{"formula": "ZnO", "case": "S_O-Na_Zn pair, charge 0, spin 1/2, about C3v symmetry, nucleus: Na with 4 O at 2.13 to 2.54 Å and 1 S at 2.60 Å, part of the defect, 2.6 Å from the atom with the most spin", "xc": "r2SCAN on HSE06 geometries", "remark": "this charge is never the stable one; the isotropic part lacks core polarization", "isotropic ²³Na hyperfine coupling a [MHz]": -7.36, "axial ²³Na hyperfine coupling b (A∥ = a + 2b) [MHz]": 2.61}
{"formula": "quartz (SiO2)", "sg": "#154", "case": "Na_i-C_O pair, charge 0, spin 1/2, about C1 symmetry, nucleus: Na with 4 O at 2.07 to 2.34 Å, part of the defect, 4.84 Å from the atom with the most spin", "xc": "PBEsol on HSE06 geometries", "remark": "the isotropic part lacks core polarization", "isotropic ²³Na hyperfine coupling a [MHz]": -0.20, "axial ²³Na hyperfine coupling b (A∥ = a + 2b) [MHz]": 0.15}